RPBE//r2SCAN+rVV10 run on clean Si(001)-2×1 terminated by a monolayer of Sb, neutral C atom on Si's site, A = 2.36 nm² per surface cell (remark: r2SCAN+rVV10 missed its lab check) finished: energy change on moving the atom from the ninth to the third layer, between dimer rows = 0.24 eV, E_seg, 9th → 3rd layer, under a dimer row (negative if favorable) = -0.62 eV, segregation energy from layer 9 to layer 4 (between dimer rows), negative if favorable = 0.15 eV, segregation energy from layer 9 to layer 4 (beneath a dimer row), negative if favorable = -0.39 eV, E(layer 6) − E(layer 9) = -0.03 eV
HSE06-D3(BJ)//r2SCAN+rVV10 run on Cl-covered Si(001)-2×1, neutral S atom on Si's site, 2.36 nm² cell (remark: r2SCAN+rVV10 missed its lab check) finished: energy change on moving the atom from the ninth to the third layer, between dimer rows = 0.18 eV, segregation energy from layer 9 to layer 4 (between dimer rows), negative if favorable = 0.08 eV, segregation energy from layer 9 to layer 4 (beneath a dimer row), negative if favorable = -0.13 eV, E(layer 6) − E(layer 9) = -0.02 eV
RPBE//r2SCAN+rVV10 run on clean Si(001)-2×1, with its top two layers of Ge, neutral As atom on Si's site, 2.36 nm² cell (remark: r2SCAN+rVV10 missed its lab check; the reference has a trapped carrier, so it depends on that one's depth) finished: energy change on moving the atom from the ninth to the third layer, between dimer rows = -0.24 eV, E_seg, 9th → 3rd layer, under a dimer row (negative if favorable) = -0.47 eV, segregation energy from layer 9 to layer 4 (between dimer rows), negative if favorable = -0.18 eV, segregation energy from layer 9 to layer 4 (beneath a dimer row), negative if favorable = -0.26 eV, E(layer 6) − E(layer 9) = -0.14 eV